Calculated properties

We ran r2SCAN+rVV10 on Rb2TaBr5Cl in I4mm and found that its largest sphere-integrated spin magnetic moment is 0.53 μB. When rhombohedral Cr6PdS8 in R-3, rhombohedral is calculated with DFT-r2SCAN, the largest sphere-integrated spin magnetic moment is 2.58 μB. When tetragonal Pt9Pd2Fe in P4/mmm, tetragonal is calculated with DFT-r2SCAN, the largest sphere-integrated spin magnetic moment is 3.57 μB. We ran DFT-r2SCAN on orthorhombic Al8Ir2Fe in Immm, orthorhombic and found that its largest sphere-integrated spin magnetic moment is 1.88 μB. When tetragonal ZnPt5Ti4 in P4/mmm, tetragonal is calculated with DFT-r2SCAN, the largest sphere-integrated spin magnetic moment is 0.62 μB. When Ce5Nb2O12 in C2/m is calculated with r2SCAN+U, the largest sphere-integrated spin magnetic moment is 0.97 μB. When K3CrO4 in Fmm2 is calculated with r2SCAN+U, the largest sphere-integrated spin magnetic moment is 0.77 μB. We ran DFT-r2SCAN on tetragonal CrRh2Sb in I4/mmm, tetragonal and found that its largest sphere-integrated spin magnetic moment is 3.36 μB. When orthorhombic Pd3V in Pmmn, orthorhombic is calculated with DFT-r2SCAN, the largest sphere-integrated spin magnetic moment is 1.55 μB. When monoclinic NiCo3P4 in Pm, monoclinic is calculated with DFT-r2SCAN, the largest sphere-integrated spin magnetic moment is 0.35 μB. We ran DFT-r2SCAN on tetragonal manganese borohydride (Mn(BH4)2) in P-4n2, tetragonal and found that its largest sphere-integrated spin magnetic moment is 4.00 μB, its avg. spin splitting (VBM − 1 eV to VBM) is 0.007 eV, its mean spin-splitting energy over the first 1 eV of the unoccupied bands is 0.006 eV and its relative energy of the lowest-lying non-altermagnetic spin structure (lowest altermagnet taken as zero) is 1.2 meV per magnetic atom. When hexagonal Co3GdB2 in P6/mmm, hexagonal is calculated with DFT-r2SCAN, the largest sphere-integrated spin magnetic moment is 7.05 μB. We ran DFT-r2SCAN on tetragonal ZnTiY2As2O2 in P-4m2, tetragonal and found that its largest sphere-integrated spin magnetic moment is 0.43 μB. When monoclinic ZnAgBaF7 in P2_1/c, monoclinic is calculated with DFT-r2SCAN, the largest sphere-integrated spin magnetic moment is 0.94 μB and the relative energy of the lowest-lying non-altermagnetic spin structure (lowest altermagnet taken as zero) is -5.3 meV per magnetic atom. When monoclinic MnMo2Ti8 in C2/m, monoclinic is calculated with DFT-r2SCAN, the largest sphere-integrated spin magnetic moment is 3.55 μB. When rhombohedral VMg3I8 in R-3m, rhombohedral is calculated with r2SCAN+U+rVV10, the largest sphere-integrated spin magnetic moment is 2.70 μB.